Simulation summary

Calculations on monoclinic ordered MoSe$_{1.5}$Te$_{0.5}$ (Pm) with LDA (remark: doubtful: it includes the strain energy of another functional's geometry) yield a formation energy of -0.52 eV per atom.

With WC, we obtain for trigonal Sc$_7$Hf$_2$ (P$\bar{3}$1m) (remark: doubtful: it includes the strain energy of another functional's geometry) a formation energy of 0.07 eV per atom.

Calculations on Bi2Ti2O7 (C2/m) with HSE06 yield a formation energy of -2.26 eV per atom.

With optPBE-vdW, we obtain for δ-Pd$_2$Al$_3$ (P$\bar{3}$m1) a formation energy of -0.76 eV per atom.

Calculations on monoclinic La$_5$ScAs$_2$S (Cm) with r2SCAN+rVV10 yield a formation energy of -1.23 eV per atom.

With rVV10, we obtain for a 2D sheet of monoclinic Hf$_3$S$_4$SeTe (Cm) (1-layer slab) a formation energy of -1.37 eV per atom.

Calculations on tetragonal BaSr$_3$In$_4$P$_4$ (I4mm) with PET-MAD-S 1.6 (machine-learned potential) yield a formation energy of -0.85 eV per atom.

With r²SCAN, we obtain for orthorhombic Ca$_2$YAu$_3$ (Cmmm) a formation energy of -0.87 eV per atom.

With PET-OMat-S (machine-learned potential), we obtain for Au2HgSiSTe2Se (Cm) a formation energy of -0.12 eV per atom.

Calculations on rhombohedral Pt$_6$In$_8$Si (R$\bar{3}$) with r²SCAN yield a formation energy of -0.57 eV per atom.

With r²SCAN, we obtain for Sr3HfFe2O9 (P-3m1) a formation energy of -2.75 eV per atom.

Calculations on Ba3Ag2Au2In2 (Cm) with PET-MAD-S 1.6 (machine-learned potential) yield a formation energy of -0.57 eV per atom.

Calculations on monoclinic Si$_8$GeCSn$_6$ (Cm) with PBEsol yield a formation energy of 0.26 eV per atom.

Calculations on tetragonal SrRh$_2$Ga$_2$ (P4/nmm) with PBEsol yield a formation energy of -0.65 eV per atom.

With SevenNet-0 (machine-learned potential), we obtain for orthorhombic ZrTi$_2$MoZn$_2$ (Cmmm) a formation energy of -0.23 eV per atom.

With MACE-MPA-0 (machine-learned potential), we obtain for orthorhombic LaZrCu (Cmcm) a formation energy of -0.05 eV per atom.

With PBEsol, we obtain for Fr2HgF2Cl2 (I4/mmm) a formation energy of -1.82 eV per atom.

Calculations on CaPtGe (Imm2) with r2SCAN+rVV10 (remark: doubtful: it includes the strain energy of another functional's geometry) yield a formation energy of -0.97 eV per atom.

Calculations on tetragonal ScTiHf$_2$Pd$_{12}$ (I4/mmm) with PBEsol yield a formation energy of -0.86 eV per atom.

With r²SCAN, we obtain for cubic AgTeF$_6$ (Fm$\bar{3}$m) a formation energy of -1.87 eV per atom.

With N12, we obtain for tetragonal ordered Rb$_{0.8}$K$_{0.2}$I (I4/mmm) (remark: doubtful: it includes the strain energy of another functional's geometry) a formation energy of -1.43 eV per atom.

With r2SCAN+D3(BJ)-ATM+SOC, we obtain for a sheet of InGaSTe (R3m) (1 layer) a formation energy of -0.52 eV per atom.

Calculations on orthorhombic Y$_6$Bi$_2$SbO$_6$ (Fmmm) with MS0 (remark: doubtful: it includes the strain energy of another functional's geometry) yield a formation energy of -2.91 eV per atom.

Calculations on rhombohedral Bi$_2$Sb$_2$Te$_3$ (R$\bar{3}$m) with MS-B86bl (remark: doubtful: it includes the strain energy of another functional's geometry) yield a formation energy of -0.08 eV per atom.

With N12, we obtain for orthorhombic Zr$_4$Co (Ibam) (remark: doubtful: it includes the strain energy of another functional's geometry) a formation energy of -0.11 eV per atom.

Calculations on tetragonal Nb$_4$VGe$_3$ (I4/mcm) with N12 (remark: doubtful: it includes the strain energy of another functional's geometry) yield a formation energy of -0.65 eV per atom.

Calculations on double perovskite Ba$_2$NiMoO$_6$ (Fm$\bar{3}$m) with LDA (remark: doubtful: it includes the strain energy of another functional's geometry) yield a formation energy of -2.53 eV per atom.

With PBEsol, we obtain for tetragonal magnesium telluride (MgTe) (P4$_2$/mnm) a formation energy of -0.79 eV per atom. Experimentally, MgTe (wurtzite, P63mc) has a formation enthalpy of -209.2 kJ/mol (298 K).

With HSE06, we obtain for monoclinic TiRuO$_3$ (P2$_1$/m) a formation energy of -2.02 eV per atom.

With rVV10, we obtain for rhombohedral U$_2$SO$_3$Cl$_4$ (R3m) a formation energy of -2.20 eV per atom.

With HSE06, we obtain for monoclinic Y$_4$Ni$_2$Si$_3$Ge (Cm) (remark: doubtful: it includes the strain energy of another functional's geometry) a formation energy of -0.90 eV per atom.

With r²SCAN, we obtain for hexagonal barium ruthenate (BaRuO$_3$) (P6$_3$mc) a formation energy of -2.03 eV per atom.